Computed values

According to GGA-PBEsol, Al1 Ca1 Mg1 Zn2 (I-4m2, tetragonal) (+0.75% (001) biaxial strain) has a density of electronic states g(E) within roughly 0.2 eV on either side of the Fermi level of 0.491 states/eV per atom, a strain energy of 0.585 meV/atom and a direction-averaged in-plane stress σip (positive for tension) of 0.588 GPa.
At the r2SCAN+rVV10 level, Nb1 S1 Se3 Sn1 (P3m1, trigonal) (remark: without LO-TO splitting) shows a top zone-centre optical mode of 332 cm-1.
According to HSE, F3 Li2 Na1 (Immm, orthorhombic) has an E_f of -2.9 eV per atom.
According to r²SCAN, Te8 Tl3 Y3 Zr1 (R-3m, rhombohedral) has an E_f of -1.2 eV per atom.
According to LDA, Mg2CuGaTe4 (I-42m) has a volume per atom of 29 Å³ per atom.
According to SCAN+rVV10, CuAgN2C2O2 (C2/m) (remark: doubtful: the cell and its end members may not have kept one structure) has a ΔH_mix relative to AgNCO (Cmcm) and CuNCO (Cmcm) of -6.414 meV/atom.
At the LDA level, In2 Mg1 (P-62m, hexagonal) (remark: doubtful) shows a density of electronic states g(E) within roughly 0.2 eV on either side of the Fermi level of 0.456 states/eV per atom.
At the TASK level, Os3 P2 Ti2 (R3m, rhombohedral) shows an average electron effective mass of 0.79 mₑ.